DFT results

Compound & Symmetry & System & Method & Remark & γ$_{surf}$ [J m⁻²] \\
\hline
trigonal AlGeTe$_{3}$ & P-31m & (0001) facet & r2SCAN+rVV10 & - & 0.13 \\
tetragonal MgFeGaO$_{4}$ & P4$_{1}$22 & (100) facet & r2SCAN+U & - & 1.80 \\
tetragonal ZnBeTe$_{2}$ & P-4m2 & (100) facet & r2SCAN+rVV10 & - & 0.50 \\
monoclinic Ca$_{4}$PI$_{5}$ & C2/m & (20-1) facet & r2SCAN meta-GGA & - & 0.19 \\
cubic La$_{3}$Tl & Pm-3m & (110) facet & r2SCAN meta-GGA & - & 0.93 \\
hexagonal LaRh$_{3}$PtB & P6/mmm & (10-12) facet & r2SCAN meta-GGA & - & 1.79 \\
tetragonal Pb$_{2}$HfTiO$_{6}$ & I4mm & (001) facet & r2SCAN meta-GGA & may be polar & 1.81 \\
MgCdSi2P4 & I-4 & (102) surface & r2SCAN meta-GGA & - & 0.88 \\
tetragonal ordered CdTe$_{0.5}$Se$_{0.5}$ & P-4m2 & (110) facet & r2SCAN+rVV10 & - & 0.47 \\
rhombohedral Ho$_{2}$CTe & R-3m & (10-17) facet & r2SCAN+rVV10 & - & 1.03 \\
tetragonal LiAu$_{4}$F$_{5}$ & I4 & (301) facet & r2SCAN+rVV10 & - & 0.22 \\
CaCuAs & P63/mmc & (0001) surface & r2SCAN+rVV10 & - & 1.27 \\
ZrFe6Sn6 & P6/mmm & (0001) surface & r2SCAN meta-GGA & - & 0.99 \\
cubic Ba$_{2}$InSbO$_{6}$ & Fm-3m & (210) facet & r2SCAN meta-GGA & - & 1.33 \\
orthorhombic Pd$_{2}$S$_{3}$ & Pmmn & (001) facet & r2SCAN+rVV10 & - & 0.13 \\
cubic Ta$_{6}$AlSb & Pm-3 & (201) facet & GGA-PBEsol & - & 2.35 \\
monoclinic Co$_{2}$Al$_{9}$ & P2$_{1}$/c & (110) facet, NM calculation & r2SCAN meta-GGA & - & 1.50 \\
orthorhombic Na$_{2}$NiSe$_{2}$ & Cmc2$_{1}$ & (021) facet, NM calculation & r2SCAN meta-GGA & - & 0.42 \\
tetragonal TiZn$_{2}$Sn & P4/mmm & (111) facet & r2SCAN meta-GGA & - & 1.01 \\
ZrIrSi & Pnma & (210) surface & r2SCAN meta-GGA & - & 2.16 \\
rhombohedral CdAl$_{4}$Sb$_{4}$S & R3m & (11-23) facet & r2SCAN+rVV10 & may be polar & 0.80 \\
triclinic C$_{22}$H$_{4}$O$_{2}$F$_{8}$ & P-1 & (01-1) facet & r2SCAN+rVV10 & - & 0.14 \\
half-Heusler TiPtSn & - & (110) facet & r2SCAN meta-GGA & - & 1.85 \\
cubic CaMo$_{2}$O$_{4}$ & Fd-3m & (100) facet & r2SCAN+U & - & 1.29 \\